Simulation summary

## RhNi2Ti(111) surface in P4/mmm
r²SCAN results
work function: 4.85 eV

## SnCuCoHf(110) surface in F-43m
r²SCAN results
surface energy γ: 1.50 J/m^2

## AlBa3LiSb2Se2 in P2/m
r²SCAN results
mean atomic volume: 33.1 A^3/atom

## Pa3ScN4(111) surface in P4/nmm
r²SCAN results
surface energy γ: 1.76 J/m^2

## In3Sc7S12 in C2/c
r2SCAN+rVV10 results
mass density: 3.61 g cm⁻³
decomposition energy ΔEd (compound minus competing phases): 20 meV per atom
cohesion energy: 5.22 eV/atom

## CuLuSrS3 in Cmcm, neutral S monovacancy, S-rich conditions
r²SCAN results
formation enthalpy: 4.00 eV

## Al6Ru2Ni3(112) surface in Immm, without spin polarization
LDA results
surface energy γ: 2.26 J/m^2

## TiGe2O6 in Pbcn
DD-r2SCANH with spin-orbit coupling results
calculated band-gap energy: 4.82 eV